Computed values

A nanosheet of tetragonal Fe2PCl (P4mm, no. 99) (2 layers) was studied in DFT-LDA (remark: doubtful), where its vacuum work function equals 5.60 eV. Within DFT-LDA, the neutral V_I defect (site 1 of 4) in trigonal PbCdI4 (P3m1, no. 156) (24-atom cell) (remark: doubtful: the moment doesn't fit the electron count, so bands are partly filled on this k-mesh) is found to have a net magnetic moment of the simulation cell (spin only) of 0.889 Bohr magnetons and a maximum local spin moment of 0.139 Bohr magnetons.